Simulation summary

Crystal & Case & Method & Remark & Result \\
\hline
N on Si's site near the interface of Si3N4 on Si(001) & 2.1 Å into the Si from interface 1 & TASK & one site in one model; one charge is only metastable; includes a wider rearrangement of the stack; the same calculation in HSE06 missed its lab check & energy of the -1/-2 charge transition level above the valence-band maximum of silicon 1.05 eV \\
substitutional P at the Si dangling-bond position (2 Si + 1 O back bonds) near HfSiO$_4$/Si(001) & 0.7 Å into the Si from interface 1, the upper (001) face of Si against HfSiO4 & TASK & one site in one model; a metastable level in HSE06; the same calculation in HSE06 missed its lab check & energy of the -1/-2 charge transition level above the valence-band maximum of silicon 0.88 eV \\
substitutional Hf_Si near the interface of HfO$_2$ with an Si(001) substrate & 1.3 Å into the Si from interface 2, the lower (001) face of Si against HfO2, at a site bonded to 4 Si & HISS & one site in one model; a metastable level in HSE06; includes a wider rearrangement of the stack; its depth differs with its charge & energy of the +1/0 charge transition level above the valence-band maximum of silicon 0.19 eV \\
a Si vacancy near the interface of Si4O5N2 on Si(001) & 7.7 Å into the Si from interface 1, at a site bonded to 4 Si & DFT-r2SCAN & one site in one model; a broken-symmetry spin state; the same calculation in HSE06 missed its lab check & energy of the 0/-1 charge transition level above the valence-band maximum of silicon 0.51 eV \\
V_Si + 3 H near the Si$_2$N$_2$O/Si(001) interface & 3.5 Å into the Si from interface 1 & DFT-r2SCAN & one site in one model; includes a wider rearrangement of the stack; an unsure charge correction; a broken-symmetry spin state; the same calculation in HSE06 missed its lab check & energy of the +1/0 charge transition level above the valence-band maximum of silicon 0.70 eV \\
Au on Si's site near the interface of SiO2 on Si(001) & 3.6 Å into the Si from interface 1 & DFT-r2SCAN & one site in one model & energy of the 0/-1 charge transition level above the valence-band maximum of silicon 0.30 eV \\
vacant O site near the interface of the ZrO$_2$/SiO$_2$ stack on the (001) face of Si & 2.8 Å into the amorphous ZrO2 from interface 3, the second interface of SiO2 with ZrO2, at a site bonded to 4 Zr & HISS & one site in one model; the defect moves or rebonds away from this site; a lower structure may be missing; the same calculation in HSE06 missed its lab check & energy of the +2/0 charge transition level above the valence-band maximum of silicon 0.93 eV \\
O-vacancy center plus extra Cl in the near-interface region of the Al$_2$O$_3$/Si(001) structure & 0.2 Å into the amorphous Al2O3 from interface 1, the upper (001) face of Si against Al2O3 & TASK & one site in one model; a metastable level in HSE06; the same calculation in HSE06 missed its lab check & energy of the 0/-1 charge transition level above the valence-band maximum of silicon 0.58 eV \\